Simulation summary

formula; symmetry; system; theory; only thermodynamically stable charge state [e]
tetragonal AlInP2; #115; gallium incorporated on the indium sublattice (Ga(In)); HSE06; 0.00